First-principles data

SiO2 on Si(001) under 1.5% biaxial tension, Si atom (bonded to 1 H at 1.47 Å, 2 O at 1.62 to 1.75 Å and 1 Si at 2.32 Å; bonded to the added H; 0.2 Å into the Si from the interface) at interstitial H (charge +1; 0.4 Å into the amorphous SiO2 from the interface) in a stack by r2SCAN ΔSCF on HSE06 geometries (remark: atoms' shifts narrowly missed their lab check; one small model of the interface; includes a wider rearrangement of the stack; the frozen core made Si's shifts 12% too large in test molecules) → Si 2p BE shift vs. the same atom without the defect 0.56 eV